Calculated properties

compound  method  remark  result
protolytic cleavage of a ligand from RhF6 by (CH3)2NNH2 yielding Rh(CH3N(CH3)NH)F5 and HF in the gas phase  PBE0-D3(BJ) on a saddle from the learned potential OrbMol-v2  not checked against measurements; DFT didn't confirm this saddle  transition-state electronic energy relative to the separated reactants (quartet path) -206.4 kJ/mol
the gas-phase protolysis Nb(OH)3Cl2 + H2O → Nb(OH)4Cl + HCl  PBE0-D3(BJ) on a saddle from the learned potential OrbMol-v2  not checked against measurements; DFT didn't confirm this saddle  electronic energy of the transition state for step 2 of 2 on the singlet pathway relative to the separated reactants -9.6 kJ/mol